DFT results

| formula | symmetry | theory | formation energy [eV/atom] |
|---|---|---|---|
| Ga3AlPSb3 | R3m | DFT-PBEsol | -0.14 |
| Br3SrTl | R3c, no. 161 | DFT-PBEsol | -1.71 |
| Zr3Pt4As4 | I-42m | DFT-PBEsol | -0.81 |
| Te4WZr | R3m, no. 160 | rVV10 | -0.31 |
| Ag2LaZn3 | P6/mmm, no. 191 | DFT-PBEsol | -0.29 |
| Nb5Ni | P4/mmm, no. 123 | RPA@r2SCAN | -0.02 |
| BaGeO6Te | P-6c2, no. 188 | vdW-DF2 | -1.92 |
| AuSbO2 | P21/m | DFT-r2SCAN | -0.81 |